Calculated properties

AlH<sub>2</sub>* + NiCl<sub>2</sub>* → AlH<sub>2</sub>Cl* + NiCl* on Ni<sub>2</sub>Al<sub>3</sub>(10-11) (Al termination) was studied in RPBE//rev-vdW-DF2 (remark: this method puts whole depositions too far uphill), where its reaction energy with each species adsorbed separately equals -0.19 eV.
Ca on Al's site next to Cl on O's site in α-Al2O3 (R-3c) (charge +2, spin 1, about C1 symmetry, nucleus: Al with 6 O at 1.78 to 2.24 Å, 2.24 Å from the atom with the most spin) was studied in DD-PBE0 on HSE06 geometries (remark: the isotropic part lacks core polarization), where its ²⁷Al isotropic hyperfine coupling constant equals -11.8 MHz and its axial part b of the aluminum-27 hyperfine interaction (A∥ = A<sub>iso</sub> + 2b) equals 0.25 MHz.
ferroelectric orthorhombic (Pca2_1) Hf<sub>0.5</sub>Zr<sub>0.5</sub>O<sub>2</sub>(001) sandwiched between RuAl(110) electrodes under short-circuit conditions (8 cation planes, ordered alloy, strained CsCl-type RuAl (film lattice), abrupt monodomain, P vs cubic fluorite, +1/2 F per outermost cation at the top interface, P away from the top interface) was studied in r2SCAN+rVV10 (remark: the same calculation in HSE06 missed its lab check), where its electron barrier height for polarization directed away from the interface equals 1.53 eV, its n-type SBH (polarization into the interface) equals 1.72 eV, its φ<sub>Bp</sub> at the interface where P points from the electrode into the film equals 3.09 eV and its hole barrier height for polarization directed toward the interface equals 2.90 eV.
Within binary-encounter-Bethe (BEB) theory on G0W0 levels//ωB97X-D3(BJ), gaseous Co(allyl)(CO)3 (name: (allyl)tricarbonylcobalt) (remark: not checked against measurements) is found to have an electron-impact TICS at 50 eV of 18.3 Å², an electron-impact TICS at 70 eV of 20.2 Å², an electron-impact TICS at 100 eV of 20.7 Å², an electron-impact TICS at 200 eV of 17.8 Å², an electron-impact TICS at 500 eV of 11.3 Å² and an electron-impact TICS at 1000 eV of 7.08 Å².
the second transition state in the aqueous oxidation of the Ge-Si bond of Ge(OH)2F-SiH3 (a cluster model of SiGe) by peracetic acid (3 further explicit waters, etchant at 1 mol/L, multistep oxidation; at this point: Si-O forms and Ge-O breaks) was studied in B3LYP-D4/C-PCM, where its distance between the central Ge and the leaving Si equals 2.405 Å and its absolute value of the imaginary frequency equals 56 1/cm.
Within harmonic transition-state theory on optB88-vdW//rev-vdW-DF2, the reaction Pt(CH3)2(CO)2* → Pt(CH3)2(CO)* + CO* on Si-terminated PtSi(011) (axes b < a < c) precovered with 3.8 N(CH3)2 per nm² (1.58 nm² cell) (remark: the same calculation in rev-vdW-DF2 missed its lab check on clean surfaces' barriers; may be too fast, as any rise to the separated fragments isn't counted) is found to have a log10 of the forward rate coefficient in s⁻¹ at 200 °C of 9.5, a log10 of the forward rate coefficient in s⁻¹ at 300 °C of 10.3, a log10 of the forward rate coefficient in s⁻¹ at 400 °C of 10.8 and a log10(s<sub>r</sub>) at 300 °C, with s<sub>r</sub> the reactive sticking coefficient without blocking by the layer of -2.0.
Within LDA on r2SCAN+rVV10 geometries, the Pd(001)/PbTiO<sub>3</sub>(001)/SrRuO<sub>3</sub>(001) capacitor, listed top to bottom, with SrO-ended SrRuO<sub>3</sub> and tetragonal P4mm PbTiO<sub>3</sub>, in short circuit (slab of 17 cation planes, TiO<sub>2</sub>-terminated, cubic perovskite SrRuO<sub>3</sub> and fcc Pd strained to fit the film, sharp single-domain model, P directed toward the bottom interface) (remark: not checked against measurements; carriers spilled into the film in r2SCAN+rVV10, so barriers and fields reflect a pinned band edge, not the interface) is found to have an E<sub>⊥</sub> in the film (normal to the film plane, negative if opposing P) of -3.3 MV/cm.
Within RPBE//rev-vdW-DF2, a RuF5 adsorbate on Al-terminated RuAl(100) bearing 11.2 F atoms nm⁻² (A = 1.07 nm²) (remark: the same calculation in rev-vdW-DF2 missed its lab check on clean surfaces; the surface itself rearranges; the layer rearranges into a higher form than its reference, and a lower one may exist; it may split as it lands) is found to have a change in adsorbate binding energy from the clean surface (positive = weakened, negative = strengthened) of 4.92 eV.